{"compound": "Cs3PO4", "space_group": "P21/m, no. 11", "method": "r2SCAN meta-GGA", "density [g/cm³]": 4.68, "energy above competing phases [meV/atom]": -174, "cohesive energy [eV/atom]": 4.44}